Computed values

| compound | space group | method | computed bandgap [eV] |
|---|---|---|---|
| Ag₂BiBr₄Cl₂Na | No. 1 | HSE06 | 3.5 |
| Ru3Pt | Pm-3m | WC | 0.0 |